DFT results

r2SCAN meta-GGA gives Hg$_2$MoO$_4$·H$_2$O (space group P2$_1$, No. 4) a cell volume per atom of 16 A^3/atom.